The reaction O-WF3(OH)2* + H2O → O-WF2(OH)3* + HF (co-reactant's ligand exchange; following O-H* + WF6 → O-WF5* + HF and then O-WF5* + H2O → O-WF4(OH)* + HF and then O-WF4(OH)* + H2O → O-WF3(OH)2* + HF; the grafted W is bonded to one O of the surface) on α-cristobalite SiO2(101) with 4.9 single silanols per nm² (1.63 nm² cell) was studied in transition-state theory on r2SCAN+rVV10 (remark: this method missed its lab check on barriers; a higher saddle may lie on the way; the products lie above the transition state), where its log10 k for the surface reaction of the adsorbed reactant (k in s⁻¹, 300 °C) equals 3.1 and its log10 k for the surface reaction of the adsorbed reactant (k in s⁻¹, 400 °C) equals 4.4.